Computed values

Compound	Symmetry	Theory	Remark	Result
cubic Mn2CoCd	No. 216	HSE12	not the ground state	magnetization M 2.6 μB/atom
tetragonal Ti2RuNi2Si5	No. 123	r2SCAN	-	near-Fermi-level density of states (DOS, window half-width ≈ 0.2 eV) 0.483 states/eV per atom